First-principles data

MACE-MPA-0 (machine-learned potential) run on Nb2TiWC4 (P3m1) (remark: doubtful: the cell is unstable against strain in DFT) finished: C11 = 278.9 GPa, C12 = 318.3 GPa, C13 = 114.8 GPa, C33 = 288.1 GPa, C44 = 69.08 GPa
SOGGA11 run on RbICl2 (P63/mmc) finished: C11 = 8.89 GPa, C12 = 5.24 GPa, C13 = 7.49 GPa, C33 = 17.66 GPa, C44 = -0.58 GPa
r²SCAN run on intermetallic Ni7Co (R-3m, #166) (remark: doubtful: the cell is unstable against strain in DFT) finished: C11 = 373.9 GPa, C12 = 167.5 GPa, C13 = 97.24 GPa, C33 = 446.2 GPa, C44 = 35.15 GPa
r²SCAN run on LuBiO4 (lutetium bismuth oxide) (I41/amd, #141) (remark: doubtful: the cell is unstable against strain in DFT) finished: C11 = 210.7 GPa, C12 = 49.45 GPa, C13 = 92.14 GPa, C33 = 299.6 GPa, C44 = 50.77 GPa
MACE-MPA-0 (machine-learned potential) run on MoLi3O3H3 (R3, #146) (remark: doubtful: it relaxed to a cell whose proportions differ from the given one's by over 8%) finished: C11 = 113.4 GPa, C12 = 49.73 GPa, C13 = 12.97 GPa, C33 = 29.95 GPa, C44 = -6.78 GPa
PBEsol run on SiC2N4 (Pn-3m, #224) finished: C11 = 105.3 GPa, C12 = 108.3 GPa, C44 = -4.90 GPa
PET-OMat-S (machine-learned potential) run on intermetallic TiCoCuNi (F-43m, #216), at the lattice parameters of TiCoCuAl finished: C11 = 106.4 GPa, C12 = 139.9 GPa, C44 = 78.79 GPa
HSE06 run on Mg3La2O6 (R3m) (remark: doubtful: the cell is unstable against strain in DFT) finished: C11 = 122.3 GPa, C12 = 109.4 GPa, C13 = 78.13 GPa, C33 = 181.4 GPa, C44 = 21.92 GPa